Crystal & System & Theory & Remark & Result \\
\hline
gas-phase reaction CHCF → CCF + H & - & r2SCAN+rVV10//PBE0-D3(BJ) & - & molar enthalpy of reaction at 298 K 533.8 kJ mol⁻¹ \\
La_Ti in TiN(111)/o-Hf₀.₅Zr₀.₅O₂/TiN(111) (O excess of 5.6 nm⁻²) & electrode surface layer at interface 1, local coordination 3×N + 3×O, areal concentration 6.3×10¹³ cm⁻² & PBEsol & one site in one model; the oxide holds a little charge at the Fermi level; only its sign was checked against measurements & change in electron barrier height, ΔΦB,n (positive = higher EWF) 0.10 eV \\